Computed values

* GeSb2Se4, isolated sheet, -2% uniaxial strain in its plane, at right angles to a shortest lattice vector: rev-vdW-DF2 avg. NN distance r_NN 2.765 Å, distance between the outermost atomic planes 10.60 Å, min. Se–1NN distance 2.609 Å, largest Se–ligand distance in the first coordination shell 2.996 Å, in-plane transverse strain 0.626 %
* Ba2SrTi3O9 (barium strontium titanium oxide) (space group P4/mmm), +1% uniaxial strain along [001], other dimensions held: DFT-PBE avg. NN distance r_NN 2.158 Å, min. O–1NN distance 1.962 Å, largest O–ligand distance in the first coordination shell 2.047 Å